Computed values

[r²SCAN] Sc₃AlO₂ [P6₃/mmc, hexagonal]: density ρ = 3.82 g cm⁻³, E_compound − E_competing phases = 119 meV per atom, E_coh = 5.78 eV per atom, Fermi-level density of states = 0.50 per eV per atom
[r²SCAN+rVV10 with HSE06 band edges] P3₂21 SiO₂(101̄0)/F4̄3m BN(110): valence band offset (SiO₂ relative to BN) = -2.16 eV, conduction band offset (SiO₂ relative to BN) = -0.0836 eV
[r²SCAN+rVV10 with HSE06 band edges] R-3m CdCl2(0001) on P63/mmc TlInS2(0001): valence band offset (CdCl₂ relative to TlInS₂) = -4.57 eV, conduction band offset (CdCl₂ relative to TlInS₂) = -0.497 eV
[r²SCAN+rVV10] Fm-3m ThP(100) on F-43m GaSb(110): shortest interfacial contact distance = 2.58 Å, interface dipole = -1.55 eV
[r²SCAN+rVV10] film of Fm3̄m BaSe(100) on Pc Ag₂ZnSiS₄(010): work of separation = 0.578 J m⁻², shortest interfacial contact distance = 2.45 Å, interface dipole = -1.34 eV
[r²SCAN+rVV10 with HSE06 band edges] Fd-3m LaRu2(110) on F-43m ZnS(110) (remark: this method failed a lab check: a barrier's change between two metals on one substrate): n-type barrier height = 1.45 eV, p-type barrier height = 1.96 eV
[HSE06 + spin-orbit coupling] GaSb₀.₇₅As₀.₂₅–Ga₀.₀₆₂₅Al₀.₉₃₇₅As heterointerface, coherently strained to (001)-oriented In₀.₃₁₂₅Ga₀.₆₈₇₅As: conduction band offset (Ga0.0625Al0.9375As relative to GaSb0.75As0.25) = -0.134 eV, valence band offset (GaSb0.75As0.25 relative to Ga0.0625Al0.9375As) = 1.23 eV, calculated band gap of GaSb0.75As0.25 = 0.692 eV, calculated band gap of Ga0.0625Al0.9375As = 1.79 eV
[r²SCAN+rVV10] film of P6₃/mmc BN(0001) on F4̄3m InAs(111)A, coincidence cell 2: work of separation = 0.366 J m⁻², shortest interfacial contact distance = 3.29 Å, interface dipole = -0.525 eV
[r²SCAN+rVV10 with HSE06 band edges] R3̄m Cs₂O(0001)/I4/mmm Sr₄As₂O(101), coincidence cell 2: valence band offset (Cs₂O relative to Sr₄As₂O) = -0.850 eV, conduction band offset (Cs₂O relative to Sr₄As₂O) = -0.331 eV
[r²SCAN+rVV10] film of F4̄3m ZnTe(111)B on R3̄m KErTe₂(0001): work of separation = 0.723 J m⁻², shortest interfacial contact distance = 2.64 Å, interface dipole = 4.67 eV
[r²SCAN+rVV10 with HSE06 band edges] C2/m Ga₄GeO₈(201̄)/P6₃mc CdSe(0001)A: valence band offset (Ga₄GeO₈ relative to CdSe) = -2.73 eV, conduction band offset (Ga₄GeO₈ relative to CdSe) = 0.0629 eV
[r²SCAN] NaTa₂Mo₂C₄F [P4/nmm, tetragonal]: negative of the reaction energy with solid Cu = 0.00 eV per Cu atom, first-stage gravimetric Cu uptake capacity = 0.0 %